First-principles data

BaCuF$_{4}$ (space group Cmc2$_{1}$) by r²SCAN => root-mean-square displacement of Ba along one axis at 0 K 0.040 Å, root-mean-square displacement of Cu along one axis at 0 K 0.042 Å, root-mean-square displacement of F along one axis at 0 K 0.068 Å
Ba$_{2}$SeF$_{2}$ (space group I4/mmm) by r2SCAN+rVV10 => root-mean-square displacement of Ba along one axis at 0 K 0.039 Å, root-mean-square displacement of Se along one axis at 0 K 0.047 Å, root-mean-square displacement of F along one axis at 0 K 0.065 Å